Calculated properties

PET-OMat-S (machine-learned potential) gives the Zr-Au-Cu compound Zr2AuCu (P4/mmm) (remark: doubtful: it relaxed to a cell whose proportions differ from the given one's by over 8%) a GH of 18.17 GPa, an E_VRH of 51.86 GPa, a Hill-averaged Poisson ratio of 0.427, a longitudinal wave velocity of the polycrystalline aggregate of 3.820 km s⁻¹, a speed of sound (shear waves, polycrystal) of 1.362 km s⁻¹ and a Debye characteristic temperature from elastic data of 173.4 K.
PET-OMAD-S (machine-learned potential) predicts that La6Ge2Se3S (C2) has a GH of 20.35 GPa, an E_VRH of 55.51 GPa, a highest Γ-point phonon frequency of the simulation cell of 200.9 1/cm, an alloy formation enthalpy from the Immm parent compounds La3GeSe2 and La3GeS2 of 0.213 meV per atom, a Hill-averaged Poisson ratio of 0.364 and a longitudinal wave velocity of the polycrystalline aggregate of 3.926 km s⁻¹.
SevenNet-l3i5 (machine-learned potential) gives the indium gallium aluminum antimonide In2GaAl3Sb6 (P31m) a GH of 16.14 GPa, an E_VRH of 42.87 GPa, a C11 of 66.39 GPa, a C12 of 33.19 GPa, a C13 of 26.81 GPa and a C33 of 68.20 GPa.
SevenNet-l3i5 (machine-learned potential) gives BaZrAs2O8 (P-3m1) a GH of 28.94 GPa, an E_VRH of 74.14 GPa, a C11 of 124.4 GPa, a C12 of 70.80 GPa, a C13 of 24.64 GPa and a C33 of 65.99 GPa.
MACE-MPA-0 (machine-learned potential) gives Ba3SrHf2Se6S2 (C2) a GH of 12.27 GPa, an E_VRH of 32.36 GPa, a highest Γ-point phonon frequency of the simulation cell of 343.4 1/cm, an alloy formation enthalpy from the C2 parent compounds Ba3SrHf2S8 and Ba3SrHf2Se8 of -15.04 meV per atom, a Hill-averaged Poisson ratio of 0.319 and a longitudinal wave velocity of the polycrystalline aggregate of 3.047 km s⁻¹.
PBEsol gives the zirconium titanium lead oxide ZrTi3Pb2O4 (Amm2) (remark: doubtful) a GH of 46.76 GPa, an E_VRH of 119.4 GPa, a highest Γ-point phonon frequency of the simulation cell of 593.9 1/cm, an alloy formation enthalpy from the I4/mmm parent compounds Zr2PbO2 and Ti2PbO2 of 9.545 meV per atom, a Hill-averaged Poisson ratio of 0.277 and a longitudinal wave velocity of the polycrystalline aggregate of 4.348 km s⁻¹.
PBEsol gives HfGeSe (P4/nmm) a GH of 80.57 GPa, an E_VRH of 198.6 GPa, a C11 of 210.6 GPa, a C12 of 82.75 GPa, a C13 of 78.35 GPa and a C33 of 213.5 GPa.
PET-OMAD-S (machine-learned potential) predicts that K2Li2SeS (Imma) has a GH of 16.36 GPa, an E_VRH of 40.64 GPa, a highest Γ-point phonon frequency of the simulation cell of 387.0 1/cm, an alloy formation enthalpy from the P4/nmm parent compounds KLiSe and KLiS of 4.309 meV per atom, a Hill-averaged Poisson ratio of 0.242 and a longitudinal wave velocity of the polycrystalline aggregate of 4.376 km s⁻¹.
MACE-MPA-0 (machine-learned potential) gives Ba2Sb2Se5 (P21/c) a GH of 10.36 GPa, an E_VRH of 26.73 GPa, a Hill-averaged Poisson ratio of 0.290, a longitudinal wave velocity of the polycrystalline aggregate of 2.649 km s⁻¹, a speed of sound (shear waves, polycrystal) of 1.441 km s⁻¹ and a Debye characteristic temperature from elastic data of 148.1 K.
MACE-MPA-0 (machine-learned potential) gives the Co-Ni-Fe compound Co3NiFe4 (Im-3m) a GH of 88.10 GPa, an E_VRH of 230.3 GPa, a C11 of 257.0 GPa, a C12 of 170.1 GPa, a C44 of 140.9 GPa and a Hill-averaged Poisson ratio of 0.307.
GFN1-xTB (tight binding) gives Ga2Al2As3Sb (C2) a GH of 24.91 GPa, an E_VRH of 65.77 GPa, a Hill-averaged Poisson ratio of 0.320, a theoretical Vickers hardness (Hv, empirical model) of 3.762 GPa, a longitudinal wave velocity of the polycrystalline aggregate of 4.477 km s⁻¹ and a speed of sound (shear waves, polycrystal) of 2.303 km s⁻¹.
MACE-MPA-0 (machine-learned potential) gives the iridium antimonide IrSb2 (Fm-3m) a GH of 35.70 GPa, an E_VRH of 96.97 GPa, a C11 of 182.1 GPa, a C12 of 79.80 GPa, a C44 of 27.96 GPa and a Hill-averaged Poisson ratio of 0.358.
MACE-MPA-0 (machine-learned potential) gives BaZrSi2O7 (C2) a GH of 58.33 GPa, an E_VRH of 152.4 GPa, a Hill-averaged Poisson ratio of 0.307, a longitudinal wave velocity of the polycrystalline aggregate of 6.997 km s⁻¹, a speed of sound (shear waves, polycrystal) of 3.695 km s⁻¹ and a Debye characteristic temperature from elastic data of 510.0 K.
rVV10 gives the magnesium vanadium iodide Mg2VI6 (P-31m) a GH of 11.04 GPa, an E_VRH of 28.17 GPa, a C11 of 50.84 GPa, a C12 of 15.02 GPa, a C13 of 9.83 GPa and a C33 of 27.31 GPa.
PET-OMAD-S (machine-learned potential) gives the Pd-Pt-Ag compound Pd3Pt3Ag2 (P2/m) a GH of 57.11 GPa, an E_VRH of 156.1 GPa, a highest Γ-point phonon frequency of the simulation cell of 221.3 1/cm, an alloy formation enthalpy from the R-3m parent compounds Pt3Ag and Pd3Ag of -20.18 meV per atom, a Hill-averaged Poisson ratio of 0.367 and a longitudinal wave velocity of the polycrystalline aggregate of 4.201 km s⁻¹.
SevenNet-l3i5 (machine-learned potential) predicts that LaNi2Ag3 (P6/mmm) has a GH of 38.45 GPa, an E_VRH of 101.1 GPa, a C11 of 137.2 GPa, a C12 of 73.83 GPa, a C13 of 60.60 GPa and a C33 of 152.7 GPa.
PET-MAD-S 1.6 (machine-learned potential) gives the sodium lithium magnesium iodide NaLiMg2I6 (Cm) a GH of 6.68 GPa, an E_VRH of 17.15 GPa, a Hill-averaged Poisson ratio of 0.282, a longitudinal wave velocity of the polycrystalline aggregate of 2.425 km s⁻¹, a speed of sound (shear waves, polycrystal) of 1.335 km s⁻¹ and a Debye characteristic temperature from elastic data of 132.7 K.
MACE-MPA-0+D3(BJ) (machine-learned potential) predicts that Li2TeIBr5 (Cm) has a GH of 9.79 GPa, an E_VRH of 24.49 GPa, a highest Γ-point phonon frequency of the simulation cell of 283.7 1/cm, an alloy formation enthalpy from the P-31m parent compounds Li2TeI6 and Li2TeBr6 of 0.671 meV per atom and a Hill-averaged Poisson ratio of 0.251.
PET-MAD-S 1.6 (machine-learned potential) gives the V-Zn-Cu compound VZn3Cu2 (P4/mmm) a GH of 45.98 GPa, an E_VRH of 122.9 GPa, a C11 of 196.7 GPa, a C12 of 61.23 GPa, a C13 of 114.4 GPa and a C33 of 155.6 GPa.
PET-OMat-S (machine-learned potential) predicts that MnRu4Ga3 (R-3m) (remark: not the ground state) has a GH of 96.08 GPa, an E_VRH of 247.8 GPa, a C11 of 336.4 GPa, a C12 of 127.6 GPa, a C13 of 122.9 GPa and a C33 of 344.2 GPa.
In experiments on CaWO4 (I41/a), the Young's modulus is 96 GPa. In experiments on CaWO4 (tetragonal, I41/a), the shear modulus is 37.41 GPa (293 K, Hill average of single-crystal elastic constants), the Poisson's ratio is 0.299 (293 K, Hill average of single-crystal elastic constants) and the longitudinal speed of sound is 4.553 km/s (295 K, Hill average of measured adiabatic single-crystal elastic constants). r2SCAN gives the calcium tungsten oxide CaWO4 (I41/amd) a GH of 29.55 GPa, an E_VRH of 79.06 GPa, a relative energy E_rel (reference: I41/a structure) of 57.23 meV per atom, a Hill-averaged Poisson ratio of 0.338 and a longitudinal wave velocity of the polycrystalline aggregate of 4.792 km s⁻¹.
PET-OMat-S (machine-learned potential) predicts that ZrNiB4 (Cmmm) has a GH of 149.7 GPa, an E_VRH of 370.1 GPa, a Hill-averaged Poisson ratio of 0.236, a longitudinal wave velocity of the polycrystalline aggregate of 8.502 km s⁻¹, a speed of sound (shear waves, polycrystal) of 4.998 km s⁻¹ and a Debye characteristic temperature from elastic data of 795.3 K.
PBEsol predicts that CsLuScF7 (Amm2) has a GH of 37.04 GPa, an E_VRH of 95.45 GPa, a highest Γ-point phonon frequency of the simulation cell of 506.0 1/cm, an alloy formation enthalpy from the Cmmm parent compounds CsSc2F7 and CsLu2F7 of 7.014 meV per atom, a Hill-averaged Poisson ratio of 0.288 and a longitudinal wave velocity of the polycrystalline aggregate of 4.925 km s⁻¹.
PBEsol predicts that GeSi3O8 (Cmmm) has a GH of 188.2 GPa, an E_VRH of 460.6 GPa, a Hill-averaged Poisson ratio of 0.224, a longitudinal wave velocity of the polycrystalline aggregate of 10.51 km s⁻¹ and a speed of sound (shear waves, polycrystal) of 6.272 km s⁻¹.